At the RPBE on r2SCAN+rVV10 geometries level, one Sb atom on a free-standing 1H-MoSe₂ sheet with a MoSe3 vacancy complex cut from the top side, three Se neighbours of the missing Mo being absent (remark: not checked against measurements; leaving the opening costs more) shows a crossing barrier from the upper face to the lower face, with the landed adatom as initial state of 0.81 eV and a bottom-to-top penetration barrier (Eb) from the as-landed adsorbed state of 0.68 eV.